Task: estimate the GGA-PBEsol result for a sheet of Sn1 Te4 Zr1 (+0.8% biaxial strain in its plane).
Answer: WF 5.3 eV

Q: What does GGA-PBEsol give for a sheet of NbSe2 (niobium diselenide)?
A: The WF is 5.6 eV.

Q: What does GGA-PBEsol give for a sheet of S1 Se1 V1 (on the lattice of MoSSe) (remark: doubtful)?
A: The WF is 5.5 eV.

Task: estimate the GGA-PBEsol result for a sheet of S2 Se2 Ta1 V1 (remark: doubtful).
Answer: WF 4.9 eV

Task: estimate the GGA-PBEsol result for a sheet of Mn2VSbTe5 (+3% biaxial strain in its plane) (remark: doubtful).
Answer: WF 4.9 eV

Q: What does PW91 give for a sheet of NiO (nickel monoxide) (-1% biaxial strain in its plane)?
A: The WF is 4.9 eV.

Task: estimate the GGA-PBEsol result for a sheet of S4 Ta1 W1 (+1.5% uniaxial strain in its plane, at right angles to a shortest lattice vector).
Answer: WF 5.9 eV

Task: estimate the GGA-PBE result for a sheet of Mg1 P2 S6 Zr1 (on the lattice of MgP2TiS6) (remark: doubtful: the cells may be in different spin or electronic states, so their differences needn't come from the stated change).
Answer: WF 4.1 eV